crystal & case & functional & result \\
\hline
Si(100)-(2×1):Cl with one Cl per dimer atom & etch step (*Si)2(*SiCl)SiCl + HCl(g) → (*Si)2SiCl2 + *SiHCl (HCl breaking the Si-Si dimer bond; biaxially strained by +2%), cell area 1.23 nm² & r2SCAN+rVV10 & ΔZPE‡ (relative to the adsorbed state) -0.04 eV; ΔZPE (separated reactants → TS) -0.03 eV; ZPE correction to E_ads (before reaction) 0.01 eV; ΔE_ZPE for forming the product from the separated reactants 0.07 eV \\
hydroxylated α-cristobalite SiO2(101) with 4.9 single silanols per nm² & etch step (*O)3Si(OH) + HCl(g) → (*O)3SiCl + H2O(g) (HCl replacing OH), 1.63 nm² supercell & r2SCAN+rVV10 & zero-point energy correction to the activation barrier, relative to the adsorbed state 0.08 eV; ΔZPE of the transition state relative to the separated reactants 0.14 eV; zero-point energy correction to the pre-reaction adsorption energy 0.06 eV; ZPE correction to the reaction energy (separated reactants → separated products) 0.05 eV \\